## Sr6Pb12(OH)4S15Br2 (space group C2/m)
HSE06 results
E_g (HSE06, freestanding monolayer): 1.44 eV

## Sn2RbCsP2 (space group P3m1)
r²SCAN results
net magnetic moment μ: 0.00 μB per atom

## V2ZnSi21O48 (space group C2)
r2SCAN+rVV10 results
modulus of elasticity in shear: 36 GPa
Young's modulus (Y): 83 GPa

## CuSiB6 (space group Cmce)
HSE06 results
cell volume per atom: 8.9 Å^3/atom

## Ba4Sm2Cu5TaO14 (space group P4/mbm)
r²SCAN results
cell volume per atom: 14.0 Å^3/atom

## Sn9Sb6OSe2(001) surface (space group P1)
r²SCAN results
surface formation energy: 0.22 J/m^2

## W4Ta5CsSi18N36 (space group P-6)
PBEsol results
formation energy: -1.14 eV atom⁻¹

## Na2NiSnO4 (space group P2/c), start: r²SCAN
DFT (r2SCAN) results
band gap of the r2SCAN starting point for G0W0: 2.25 eV

## CaBa3S4 (space group Cmmm)
HSE06 results
calculated E_g^dir: 3.07 eV
calculated band gap with SOC: 2.97 eV

## Ni4MgO8 (space group R-3m)
r2SCAN+U results
Gibbs free energy of OH adsorption: 1.69 eV
oxygen evolution overpotential η: 1.04 V
reaction free energy of the OH* → O* step: 2.27 eV
unsigned offset of the step free energy ΔG(OH → O) from 1.6 eV: 0.67 eV

## PtNa3O4 (space group I4/m)
r²SCAN results
highest magnetic moment on any atom: 0.84 μ_B
μ_0M_s: 0.00 T
FM stabilisation energy against the most favourable competing order: -13.7 meV per magnetic atom

## Li2BeGeTe4 (space group I-4)
r2SCAN+rVV10 results
density: 4.55 g/cm³
formation energy ΔE_cp relative to the most competing phases: 8 meV atom⁻¹
cohesion energy: 3.22 eV atom⁻¹